{"compound": "Lu3Ni6Si2", "space_group": "Im-3m", "method": "r²SCAN", "bulk elastic modulus [GPa]": 140}
{"compound": "RuVSb", "space_group": "P63/mmc", "system": "without spin polarization", "method": "r²SCAN", "theoretical density [g cm⁻³]": 9.59, "cohesive energy Ec [eV per atom]": 4.52, "electronic DOS g(EF) [per eV per atom]": 1.153}
{"compound": "lithium hexafluorophosphate", "space_group": "R-3", "method": "r2SCAN+rVV10", "net spin moment [μ_B/atom]": 0.00}
{"compound": "MnSbO3", "space_group": "Pnma", "method": "r2SCAN+U", "theoretical density [g cm⁻³]": 4.95, "signed distance to the hull of all other phases (positive above) [meV atom⁻¹]": 158}
{"compound": "AlLiRb2H6", "space_group": "P-3m1", "method": "r²SCAN", "theoretical energy band gap [eV]": 3.07}
{"compound": "BiNi5La12", "space_group": "Immm", "method": "r²SCAN", "theoretical energy band gap [eV]": 0.00}
{"compound": "GaMnCuSe3", "space_group": "Cm", "method": "r2SCAN+rVV10", "enthalpy of formation [eV per atom]": -0.65}
{"compound": "RbNaCdO2", "space_group": "C2/m", "method": "AFQMC on the volume (with the RPA's size correction)", "AFQMC equilibrium volume [Å3/atom]": 17.58, "relative AFQMC correction to the equilibrium volume [%]": -1.1, "bulk modulus K calculated with AFQMC [GPa]": 39.9}
{"compound": "ordered Hg0.4Cd0.4Zn0.2Se", "space_group": "I-4m2", "method": "r2SCAN+rVV10", "bulk elastic modulus [GPa]": 55}
{"compound": "Cr4GeSe8", "space_group": "F-43m", "method": "PBEsol+DMFT at 600 K with a fixed double counting", "percentage of magnetic-ion-derived states at the poorer edge of the DMFT gap Eg, reported as 0 if Eg is zero or set by a wide band [%]": 0.00}
{"compound": "SeS7", "space_group": "P1", "method": "r2SCAN+rVV10", "enthalpy of formation [eV per atom]": 0.02}
{"compound": "NbTi5O12", "space_group": "C2/m", "method": "r²SCAN", "theoretical density [g cm⁻³]": 4.53, "signed distance to the hull of all other phases (positive above) [meV atom⁻¹]": 12, "cohesive energy Ec [eV per atom]": 6.78, "electronic DOS g(EF) [per eV per atom]": 0.37}
{"compound": "AuNa3O2", "space_group": "P42/mnm", "method": "r²SCAN", "bulk elastic modulus [GPa]": 44}
{"compound": "Ga2Mn5B2", "space_group": "Cmce", "method": "r²SCAN", "theoretical density [g cm⁻³]": 7.00, "signed distance to the hull of all other phases (positive above) [meV atom⁻¹]": 91, "cohesive energy Ec [eV per atom]": 4.03, "electronic DOS g(EF) [per eV per atom]": 0.32}
{"compound": "ordered SnSe0.5S0.5", "space_group": "P21/m", "method": "HSE06", "theoretical energy band gap [eV]": 0.94}
{"compound": "ordered ScSe0.25S0.75", "space_group": "Cmmm", "system": "(2 0 1) surface plane", "method": "r²SCAN", "specific surface energy [J/m2]": 0.61}